DFT results

At the r²SCAN level, V2CoIr9 (P4/mmm) (remark: metallic, and in good metals electrons carry most of the heat) shows a bulk over shear modulus of 1.60, a longitudinal sound speed of 5.66 km/s, a transverse sound speed of 3.30 km/s, a mean sound speed of 3.66 km/s, a Debye temperature of 455 K and a minimum lattice thermal conductivity of 1.2 W/(m K).